Calculated properties

Formula; Case; Functional; Remark; Quadrupole coupling eQVzz/h of ⁹¹Zr [MHz]
monoclinic ZrO2; zirconium–oxygen divacancy (Va_Zr–Va_O), charge -3, spin 1/2, on the O site with 3 Zr at a mean 2.09 Å, about C1 symmetry, nucleus: Zr with 6 O at 2.05 to 2.27 Å, 3.43 Å from the atom with the most spin; r²SCAN on HSE06 geometries; not checked against measurements; -49.8